DFT results

Ti5Ge2Sb [I4/mcm] by v2-sregTM -> electronic density of states near the Fermi level (within about 0.4 eV) 0.997 states/eV per atom
monoclinic Sr3Au9Ag2 [C2/m] by r2SCAN+rVV10 -> electronic density of states near the Fermi level (within about 0.4 eV) 0.264 states/eV per atom
rhombohedral Ir3Al4 [R-3m], V_Al^0 center (11-fold site), 28-atom supercell by rev-vdW-DF2 -> electronic density of states near the Fermi level (within about 0.4 eV) 0.411 states/eV per atom
monoclinic MnFe5Pd3Ni3 [Cm], V_Ni^0 center (site 3 of 3), 36-atom supercell by PBEsol -> electronic density of states near the Fermi level (within about 0.4 eV) 0.852 states/eV per atom, spin polarisation in the vicinity of the Fermi level -33.79 %, cell spin magnetic moment 60.3 Bohr magnetons, largest local magnetic moment (spin contribution) 3.531 Bohr magnetons
monoclinic In6Se3S2 [C2/m], V_In^0 center (next to 3 S), 33-atom supercell by HSE06 (remark: doubtful) -> electronic density of states near the Fermi level (within about 0.4 eV) 0.141 states/eV per atom
triclinic AlGe13C2 [P1], long dopant–dopant distance by r²SCAN -> electronic density of states near the Fermi level (within about 0.4 eV) 0.139 states/eV per atom, binding energy E_b of the defect pair (negative for attraction) 0.041 eV
triclinic Nb7B6S [P-1], closely spaced dopants by mBEEF -> electronic density of states near the Fermi level (within about 0.4 eV) 0.358 states/eV per atom
tetragonal SrAuZn2Sn [I4mm], Ge_Sn center, doped with 20% germanium by HSEsol -> electronic density of states near the Fermi level (within about 0.4 eV) 0.285 states/eV per atom
trigonal Al4N3P [P3m1] by LDA -> electronic density of states near the Fermi level (within about 0.4 eV) 0.065 states/eV per atom
tetragonal CaPdAlSi2 [I-4m2], Ga_Si center, site fraction 1/18 by HSE06 -> electronic density of states near the Fermi level (within about 0.4 eV) 0.173 states/eV per atom
InTe-II, Lu_In center, site fraction 1/16 by r2SCAN+SOC -> electronic density of states near the Fermi level (within about 0.4 eV) 0.421 states/eV per atom
tetragonal Ca2Rh3CuSb4 [P-4m2] by TM -> electronic density of states near the Fermi level (within about 0.4 eV) 0.542 states/eV per atom